WTiS3Te (#156) / DFT (PBEsol) (remark: doubtful: it includes the strain energy of another functional's geometry) / formation energy -0.83 eV per atom